Calculated properties

* aluminum nitride (P6_3mc), (10-10) cleavage through a layer of substitutional Sb on N sites, wurtzite phase, Sb areal density 1.62 nm⁻², i.e. 1 per 4 in-plane primitive cells, no net charge, cleavage between atomic layers separated by 1.79 Å, mixed Al/N termination on each side: HSE06 on r²SCAN geometries (remark: not checked against measurements; may depend on the slab's thickness) change in relaxed work of separation per Sb atom (bulk-to-surface segregation energy, negative if embrittling) -6.67 eV, relative change in relaxed W_sep vs. the pure crystal -37.0 %, Griffith work of fracture after relaxation (both fracture surfaces together) 2.94 J m⁻²